{"formula": "amorphous WO3 with 4.1 OH per nm² (a model of tungsten's native oxide), carrying the product of O-H* + Ru(dmbd)(CO)3 → O-Ru(CO)3(dmbd·H)*", "case": "H2 adsorbed, 1.46 nm² periodic slab model", "xc": "rev-vdW-DF2//r²SCAN+rVV10", "remark": "not checked against measurements; one patch of a glass that a learned potential made", "energy change on adsorption of the intact molecule (negative if bound) [eV]": -0.12}